DFT results

Within r²SCAN+rVV10, a surface Ru atom (bonded to 6 Al and 4 Ru, and to 2 C of the adsorbate; 0.1 Å above the adsorbate-free surface's top heavy atom; one of 2 alike) beside intact adsorbed pyrrole on pristine RuAl (110) facet (surface coverage 1.00 nm⁻²) is found to have a d$_{min}$(Ru–Al) of 2.53 Å, a max. Ru-Al bond distance of 2.69 Å, a shortest Ru-Ru bond distance of 2.96 Å, a max. Ru-Ru bond distance of 3.08 Å, a minimum Ru–C bond distance to the adsorbed species of 2.17 Å and a largest Ru(surface)–C(adsorbate) bond distance of 2.21 Å.